Computed values

| crystal | space group | functional | result |
|---|---|---|---|
| ordered Rb0.2K0.8Cl | C2/m, monoclinic | r2SCAN+rVV10 | hole effective mass at 4 degrees from the direction perpendicular to the bc plane 3.7 m_e; hole effective mass along b 3.7 m_e; mh at 4° to [001] 3.9 m_e |
| La2O3 | R-3c, rhombohedral | DFT-r2SCAN | basal-plane hole effective mass 1.4 m_e; m*h,∥c 2.9 m_e |
| C10H16ClN2S4Sb | P-1 | r2SCAN+rVV10 | hole effective mass mh* at 6° to the [1−10] axis 11 m_e; hole effective mass mh* at 29° to the [110] axis 17 m_e; mh at 11° to [001] 36 m_e |
| α-ammonium dinitramide ((NH4)(N3O4)) | - | r2SCAN+rVV10 | hole effective mass mh* at 7° to the [10−1] axis 8.3 m_e; hole effective mass mh* at 7° to the [101] axis 13 m_e; hole effective mass along b 14 m_e |